Computed values

a single Ni adatom on Cu(100) under 1.5% of biaxial tension | transition-state theory on RPBE with r²SCAN+rVV10's prefactor (remark: not checked against measurements; the prefactor is assumed, and may be tenfold off) | rate per path of exchange with a surface atom (25 °C): 6400 s⁻¹ | rate per path of exchange with a surface atom (100 °C): 370000 s⁻¹ | rate per path of exchange with a surface atom (250 °C): 3.7e+07 s⁻¹ | rate per path of exchange with a surface atom (400 °C): 4.7e+08 s⁻¹